freestanding AlN thin film with (100) surfaces and 12 cation layers derived from the Fm-3m rocksalt structure, bare
functional: r2SCAN+rVV10
remark: not checked against measurements
mean bond length of N bound to 5 cations (at the surface): 2.02 Å
mean Bader charge of N bound to 5 cations (at the surface): -2.43 e